Calculated properties

formula & case & method & remark & result \\
\hline
adsorbate-free RuAl(110) & ordered monolayer of the thiol C7H8S (R-SH → RS* + ½ H2, R = benzyl), coverage 3.19 molecules nm⁻², 2 per surface cell & r2SCAN+rVV10 on rev-vdW-DF2 geometries & this kind of calculation missed its lab check; r2SCAN+rVV10's magnetism here may be an artefact; such changes were mostly too negative; a ring has leant over, and binds through its carbons & change in work function on coating -1.40 eV \\
Ta(110) (clean surface) & ordered monolayer of the phosphonic acid C11H25O3P (R-PO(OH)2 → RPO3H* + ½ H2, R = undecyl), coverage 5.21 molecules nm⁻², 2 per surface cell & optB88-vdW on rev-vdW-DF2 geometries & this kind of calculation missed its lab check; such changes were mostly too negative; noisy by about 0.05 eV & change in work function on coating -2.75 eV \\
Re(0001) (clean surface) & ordered monolayer of the phosphonic acid C10H6F17O3P (R-PO(OH)2 → RPO3H* + ½ H2, R = 1H,1H,2H,2H-perfluorodecyl), coverage 3.05 molecules nm⁻², 1 per surface cell & BEEF-vdW on rev-vdW-DF2 geometries & this kind of calculation missed its lab check; such changes were mostly too negative & change in work function on coating -0.35 eV \\
adsorbate-free AlN(10-10) & ordered monolayer of the carboxylic acid C13H10O2 (R-COOH → RCOO* + H*, R = biphenyl-4-yl, H* on a surface anion), coverage 2.59 molecules nm⁻², 2 per surface cell & r2SCAN+rVV10 on rev-vdW-DF2 geometries & this kind of calculation missed its lab check; such changes were mostly too negative & change in work function on coating (the step in the vacuum level, with no band bending) -1.48 eV \\